{"compound": "amorphous SiO2 with 4.1 OH/nm²", "system": "reaction O-[C4H12NSi]* + HfCp2Me2 → O-Hf(C5H5)2Me* + [C4H12NSi]Me (HfCp2Me2 = bis(cyclopentadienyl)dimethylhafnium) at a full inhibitor layer of bis(dimethylamino)dimethylsilane (bound by SiMe2(NMe2)2 + H* → SiC4H12N* + C2H7N; 2.1 per nm²), 1.45 nm² supercell", "method": "rev-vdW-DF2//r2SCAN+rVV10", "remark": "not checked against measurements; a higher saddle may lie on the way; from a constrained structure, not a true saddle; one patch of a glass that a learned potential made; the slab has a lower form", "apparent activation energy relative to the separated reactants [eV]": 2.04, "Ea from the adsorbed state [eV]": 2.84}